Calculated properties

Q: What does r²SCAN+rVV10 give for the reaction GeH4(g) → GeH3* + H* (dissociative adsorption) at the two atoms of one dimer (bare Si and bare Si) on bromine-passivated (2×1) reconstruction of the silicon (001) surface, outside the reaction site (periodic surface cell, 2.36 nm²)?
A: The Ge-Si bond length of the newly formed bond in the product is 2.40 angstrom and the H-Si bond length of the newly formed bond in the product is 1.49 angstrom.

Task: estimate the r²SCAN+rVV10 result for the reaction Ge2H6(g) → GeH3* + GeH3* (dissociative adsorption) at the two atoms of one dimer (bare Si and bare Si) on otherwise H-covered Si(001)-2×1, with one Sn atom in the nearest like top site that isn't bonded to the site (2.36 nm² cell).
Answer: R_Ge–Si (product, shorter of two bonds formed) 2.37 angstrom and longer of the two new Ge-Si bond distances in the product 2.37 angstrom